With HSE06 (partly with r2SCAN force constants) + T-matrix and Boltzmann transport, we obtain for a gallium substitutional on carbon (GaC) in 4H-SiC (4H, C(h) site, charge state +2, 3 unpaired electrons, free-carrier scattering neglected, defect concentration 1×10²⁰ cm⁻³, directionally averaged) (remark: the same calculation in r2SCAN missed its lab check on dopants that give free carriers; leaves out scattering by the defect's spin or reorientation; from a small supercell, whose images affect the defect strongly) a lattice thermal conductivity at 300 K with defect scattering from the mass difference only of 218 W/mK.